Computed values

| crystal | space group | case | method | work function [eV] |
|---|---|---|---|---|
| SnAuK(001) surface | C2/m | - | r2SCAN | 1.88 |
| GdFeO3-type MnBiO3(001) surface | - | - | r2SCAN+rVV10 | 4.37 |
| BaRh2Si2 | P21/c | (100) surface | r2SCAN | 4.12 |
| Ru3GdB2(30-31) surface | P6/mmm | - | r2SCAN | 3.96 |
| W4Mo5 | I4/mmm | (301) surface | r2SCAN | 4.65 |
| Al2Pt7Y(116) surface | I4/mmm | - | r2SCAN+rVV10 | 4.92 |
| Ga2Mg3La(20-1) surface | C2/m | - | r2SCAN | 3.14 |
| Mg6Pd | Cmcm | (110) surface | r2SCAN | 3.64 |
| ZnAgZr(10-10) surface | P63/mmc | - | r2SCAN | 4.82 |
| SmKB12(100) surface | Fm-3m | - | PBEsol | 3.59 |
| TlSc2S(10-14) surface | R-3m | - | r2SCAN | 3.39 |
| In5Te3(010) surface | Cmcm | - | r2SCAN+rVV10 | 4.49 |
| MgNiIn4 | I4/mcm | (211) surface, no spin | r2SCAN+rVV10 | 3.95 |
| Bi3Te2Se2(100) surface | C2/m | - | r2SCAN+rVV10 | 3.88 |
| Mo2GaC MAX phase | P63/mmc | (10-12) surface | r2SCAN | 3.93 |
| Au2MgLi3(11-20) surface | P-3m1 | - | r2SCAN | 3.44 |
| Co9Sc2Th(11-26) surface | R-3m | - | r2SCAN | 3.76 |
| In4NiSr(110) surface | Cmcm | no spin | PBEsol | 3.52 |
| Hf5Sn3 | P63/mcm | (10-10) surface | r2SCAN+rVV10 | 4.43 |
| MnFe2Co3 | P-3m1 | (10-13) surface | r2SCAN | 4.47 |
| Fe4GdB(11-22) surface | P6/mmm | - | r2SCAN | 3.67 |
| Be3Co2(041) surface | Cmcm | - | r2SCAN | 4.51 |
| SnNi2Y2(112) surface | Immm | no spin | r2SCAN+rVV10 | 3.69 |
| SnGa3Sr2(012) surface | Fmmm | - | r2SCAN | 3.64 |